Calculated properties

## Ni segregant at the Ta-terminated Cu(111)/WC-type TaN(0001) coincidence interface, 1 solute per 0.66 nm², 4:3 surface unit cell match, twist angle 30°, TaN strain -0.6% and -0.6%
RPBE results
remark: not checked against measurements; an idealized interface, with no sites tried inside the TaN
solute binding energy at the most stable site relative to a substitutional site in bulk Cu, negative if bound: -0.27 eV

## amorphous InGaZnO4 with a low mass density of 5.24 g cm⁻³, Ga atom (bonded to 4 O; 3.26 Å from the defect) at interstitial H (charge -1; as a hydroxyl; nearest metals Ga at 2.6 Å, In at 2.7 Å, In at 2.7 Å, In at 2.9 Å and Zn at 3.0 Å)
r²SCAN results
remark: such values missed their lab check; a learned potential made the glass; metals trap two of the electrons, and in HSE06 such forms are almost never as stable as charge +1; includes a lasting rearrangement of the glass
C_Q(⁷¹Ga): 13.2 MHz
quadrupole asymmetry parameter η: 0.72

## the aqueous equilibrium [Ba(H2O)9]²⁺ + C4H4O6²⁻ ⇌ [Ba(C4H4O6)(H2O)7] + 2 H2O, ligand, in any protonation state: L-tartrate
PBE0-D3(BJ)/SMD//B3LYP-D4 with 12 explicit outer waters results
remark: the same calculation in ωB97M-V/SMD missed its lab check; the method's mean absolute error on like measurements is 2.2 log units
common logarithm of the equilibrium binding constant at 25 °C: 3.7

## hydroxylated rutile SnO2(110), with 4.7 terminal OH and 4.7 bridging OH per nm², surface O atom (bonded to H and Sn, and to Hf of the adsorbate; 0.1 Å above the adsorbate-free surface's top heavy atom) beside the adsorbed product of the step O-H* + HfCl4 → O-HfCl3* + HCl, adsorbed at a surface density of 0.78 × 10¹⁴ per cm²
PBEsol ΔSCF on r²SCAN+rVV10 geometries results
remark: its lab check passed, but had no case like this; the product may have lower forms
binding energy E_b of the oxygen 1s level with respect to the vacuum level of the surface without adsorbates (calibrated to one measured line): 537.25 eV
ΔBE(O 1s) vs. the substrate peak: 1.31 eV

## gas-phase reaction BiEt3 + H2O → BiEt2(OH) + C2H6
transition-state theory on r²SCAN-D4//PBE0-D3(BJ) results
remark: not checked against measurements; the barrier from the reactants' complex may be much higher
log10(k_obs/s⁻¹) under pseudo-first-order conditions, 100 Pa co-reactant, 200 °C: -12.3
log10(k_obs/s⁻¹) under pseudo-first-order conditions, 100 Pa co-reactant, 300 °C: -9.6
log10(k_obs/s⁻¹) under pseudo-first-order conditions, 100 Pa co-reactant, 400 °C: -7.7

## alpha-quartz silica (P3221, #154), C substitutional on O (CO), total spin moment of 2 μB in the 0 charge state and 1 μB in the -1 charge state
DD-r²SCAN results
remark: such values missed their lab check
reorganization energy in charge state 0, from the optimized geometry of charge state -1: 1.33 eV
Huang-Rhys parameter for charge state 0, from the relaxed geometry of charge state -1: 25
effective mode energy in charge state 0, one-dimensional 0/-1 configuration coordinate: 45 meV
reorganization energy in charge state -1, from the optimized geometry of charge state 0: 1.32 eV
Huang-Rhys parameter for charge state -1, from the relaxed geometry of charge state 0: 25
effective mode energy in charge state -1, one-dimensional 0/-1 configuration coordinate: 45 meV

## Ti-doped m-ZrO2 (P21/c), 12.5 cat% Ti, relaxed lattice parameters and positions (zero stress), one Zr28Ti4O64 SQS, no configurational averaging
r²SCAN+rVV10 results
remark: not checked against measurements
min(a_pc, b_pc, c_pc): 5.087 angstrom
pseudocubic lattice parameter b_pc, with a_pc ≤ b_pc ≤ c_pc: 5.191 angstrom
longest pseudocubic axis: 5.268 angstrom

## F-terminated Si(100)-(2×1) (one F per dimer atom), etch step (*Si)2(*SiF)SnF + HF(g) → (*Si)2SnF2 + *SiHF (HF breaking the Sn-Si dimer bond; Sn in place of the reacting Si atom), lateral cell size: 1.18 nm²
r²SCAN+rVV10 results
remark: not checked against measurements
E_ads = E(surface + reactant) − E(surface) − E(reactant): -0.38 eV
relative energy of the product (separated reactants = 0): -0.68 eV

## first transition state in the aqueous cleavage of the Si-O bond of Si(OH)2-O in the ring Si(OH)2O(SiH2O) (a cluster model of strained SiO2) by F⁻, 3 further explicit waters, etchant at 1 mol/L, associative path; at this point: Si-F forms
B3LYP-D4/C-PCM results
internuclear distance of the scissile Si–O bond to the leaving group: 1.694 angstrom
magnitude of the imaginary wavenumber: 113 cm⁻¹
silicon–fluorine separation along the forming bond: 2.536 angstrom
∠(forming bond, bond to LG): 80 deg

## interstitial O in non-crystalline In-Ga oxide of metal ratio In:Ga = 2:1, charge -1, with O bonded to Ga at 2.00 Å, In at 2.17 Å, In at 2.19 Å, In at 2.25 Å
r²SCAN results
remark: a learned potential made the glass
Bader charge of that O: -1.29 e

## the aqueous equilibrium [Ta(H3SiO4)(OH)4(H2O)] + H4SiO4 ⇌ [Ta(H3SiO4)2(OH)3(H2O)] + H2O, ligand, in any protonation state: silicate
r²SCAN-D4/SMD//B3LYP-D4 with no outer waters results
remark: not checked against measurements, and ωB97M-V/SMD's mean absolute error on binding constants is 8.1 log units
log_10 K (25 °C): 2.2

## zincite (zinc oxide), N interstitial defect (N_i), charge +2, spin 1/2, about Cs symmetry, nucleus: N with 2 O at 1.33 to 1.36 Å and 1 Zn at 1.97 Å, part of the defect and with the most spin
r²SCAN on HSE06 geometries results
remark: this charge is never the stable one; in a test radical the isotropic part was over 25% off the all-electron value
isotropic ¹⁴N hfcc: 62.2 MHz
dipolar hyperfine coupling T of ¹⁴N (A∥ = A_iso + 2T): 41.1 MHz

## AlN(10-10), with one OH on each top Al and one H on each top N, after replacing 2.2 OH per nm² by F, in-plane supercell area: 0.93 nm2
r²SCAN+rVV10 results
remark: the starting surface has a lower form
broken back-bond count per simulation cell: 0.0

## Ruddlesden-Popper Sr2TiO4, (001) film at +0.5% biaxial strain, space group I4/mmm, the ideal Ruddlesden-Popper cell's axes a ≤ b
r²SCAN+rVV10 results
remark: this method missed its lab check; r2SCAN+rVV10 missed a lab check of how strain shifts anatase's soft mode
soft-mode frequency along the a axis: 130 cm⁻¹
soft-mode frequency ω_s in the b direction: 130 cm⁻¹
soft-mode frequency along the c axis: 221 cm⁻¹
ratio of the soft-mode dielectric strength to the ionic permittivity along a: 0.86
fraction of the b-axis ionic permittivity due to the soft mode: 0.86
soft-mode dielectric strength normalised to the sum over all polar phonons (E ∥ c): 0.29

## a single Ru adatom at a B step (with a triangular microfacet), with Ag in every third site of its edge, of Ru(0001)
transition-state theory on r²SCAN+rVV10 with PBEsol's prefactor results
remark: this method missed its lab check on barriers; the adatom is metastable, as it's lower once it enters or rearranges the surface; the program warned about an electronic state; functionals disagree on its spin; the slab's magnetism may be an artefact; the added element's arrangement is assumed
periphery-diffusion hopping rate per path along the foot of the step at 25 °C: 2.1e-05 s⁻¹
periphery-diffusion hopping rate per path along the foot of the step at 100 °C: 0.054 s⁻¹
periphery-diffusion hopping rate per path along the foot of the step at 250 °C: 410 s⁻¹
periphery-diffusion hopping rate per path along the foot of the step at 400 °C: 58000 s⁻¹

## the reaction cyclo[CH(SiCl2)CHCHCHCH]* → cyclo[CH(SiCl)CHCHCHCH]* + Cl* on Si-terminated CoSi2(111)
rev-vdW-DF2 results
remark: this method missed its lab check
forward activation barrier from the adsorbed reactant: 0.36 eV

## bare Cu(111) slab, O atom (in CO; bonded to C) of the adsorbed product of the step Mo(CO)6 → Mo(CO)5* + CO*, adsorbed at a surface density of 1.14 × 10¹⁴ per cm²
PBEsol ΔSCF on r²SCAN+rVV10 geometries results
remark: not checked against measurements; the product may have lower forms
shift in oxygen 1s binding energy, referred to the vacuum level by adding the adsorbate-free surface's work function, from that of oxygen bonded to carbon in molybdenum hexacarbonyl vapor: -3.45 eV

## *SiClCH3 → *CH3 + *SiCl on the Si-terminated (111) facet of NiSi2
optB88-vdW//rev-vdW-DF2 results
remark: not checked against measurements
ΔE of reaction with adsorbates at infinite separation: -0.16 eV

## wet-etch step in which aqueous OH⁻ cleaves the Si-Si dimer bond of Si(OH)-Si on the H-capped nine-atom Si(100) cage representing silicon, 1 M etchant, +3 explicit H2O, direct reaction, no adduct formed
ωB97M-V/SMD//B3LYP-D4 results
remark: this method missed its lab check
Gibbs free energy of the reactant complex relative to the separated reactants at 25 °C: -19.3 kJ mol⁻¹
Gibbs free energy of the first transition state (Si-O bond formation and Si-Si bond cleavage) relative to the separated reactants at 25 °C: 46.2 kJ mol⁻¹
relative free energy of the post-cleavage intermediate carrying a new group on its center (25 °C, sum of isolated reactants set to zero): -36.4 kJ mol⁻¹
relative Gibbs energy of TS2 (hydrogen transfer, 25 °C, separated reactants as zero): -18.0 kJ mol⁻¹
ΔG of the product complex vs. separated reactants (25 °C): -97.9 kJ mol⁻¹

## Ru2Si (Pnma, #62), Si interstitial (Si_i)
PBEsol + defect scattering theory results
remark: not checked against measurements; a host atom left its site as it relaxed; may depend on the cell's size
isotropic average of the dilute-limit defect resistivity per at.%: 79.3 μΩ cm per at.%

## a-Al2O3 on monolayer MoS2, model's only O atom bonded to one Al and one H in the amorphous Al2O3 in a stack
PBEsol on HSE06+D3(BJ) geometries results
remark: atoms' shifts narrowly missed their lab check; one small model of the interface
oxygen 1s core-level binding-energy shift (initial state) from the average over the amorphous Al2O3 interior: 0.65 eV

## hydrogenated amorphous silicon carbide (SiC:H) with 42% H (modelled as Si40C44H60), reaction Si-H + H2 → Si-H + H2 of one molecule with one Si-H bond, at one 1.48 Å bond picked as typical, with the attacked Si bonded to H at 1.48, C at 1.85, C at 1.87 and C at 1.89 Å, and the leaving H to 1 Si
rev-vdW-DF2 on r²SCAN+rVV10 geometries results
remark: not checked against measurements; the glass is a bond-switching model
ΔE(free molecule + empty glass → pre-reaction complex): -0.10 eV

## amorphous indium gallium zinc oxide with an atomic ratio of In:Ga:Zn = 3:2:1, Ga atom (bonded to 4 O; 3.19 Å from the defect) at an O vacancy holding one H (charge +1; as H on metal; the missing O was bonded to 2 In and 1 Zn; nearest metals In at 1.9 Å, Zn at 2.3 Å, In at 2.6 Å, Ga at 2.9 Å and Ga at 3.3 Å)
HSE06 on r²SCAN geometries results
remark: such values missed their lab check; a learned potential made the glass; includes a lasting rearrangement of the glass; the sign means little, as η is near 1
C_Q(⁷¹Ga): -10.2 MHz

## amorphous indium gallium zinc oxide with an atomic ratio of In:Ga:Zn = 1:1:2, In atom (bonded to 5 O; to 6 O without the defect; 2.12 Å from the defect) at an O vacancy (charge 0; the missing O was bonded to 1 In, 1 Ga and 2 Zn; nearest metals Zn at 1.6 Å, Zn at 1.7 Å, In at 2.1 Å, Ga at 2.9 Å and Ga at 3.7 Å)
r²SCAN results
remark: such values missed their lab check, which had only other elements; a learned potential made the glass; includes a lasting rearrangement of the glass
C_Q (e²qQ/h) of ¹¹⁵In: -333 MHz
quadrupole asymmetry parameter η: 0.61